Computed values

Formula  Case  Method  Mean Al-Cl bond length between added atoms and the substrate [Å]
Al-terminated CsCl-type NiAl(100) with 3.8 Cl atoms per nm², deposited at random and annealed  arithmetic mean, n = 2 samples, simulation cell 131 Å² in area  r²SCAN  2.34